Compound	Space group	Case	Method	Remark	Result
Cs2KVBr6	Fm-3m, #225	ISPIN = 1	WC	-	V/N 34.7 A^3/atom
NbMoRuCo	F-43m, #216	under uniaxial strain of +1.2% in the [111] direction	AM05	-	DOS within ~0.2 eV of EF 1.559 states/eV per atom; mean magnitude of the group velocity on the Fermi surface 1.859 10⁵ m/s; electron spin polarization in an energy window around EF -28.92 %; maximum local spin moment 0.507 μB
Ti7W5	Cmmm, #65	-	PET-MAD-S 1.6 (machine-learned potential)	-	V/N 16.5 A^3/atom
In3AlN3Sb	P3m1, #156	-	r2SCAN+rVV10	-	DOS within ~0.2 eV of EF 0.181 states/eV per atom
BaLiSi	P63/mmc, #194	-	rMS-RPBEl	-	formation enthalpy -0.14 eV/atom
Ti6RhPd	Pm-3	-	rev-vdW-DF2	doubtful: it includes the strain energy of another functional's geometry	formation enthalpy -0.40 eV/atom
LuBiO4	I41/a, #88	-	BEEF-vdW	-	V/N 13.4 A^3/atom
LiNbCl6 (lithium hexachloroniobate)	R-3, #148	-	SevenNet-l3i5 (machine-learned potential)	-	formation enthalpy -1.39 eV/atom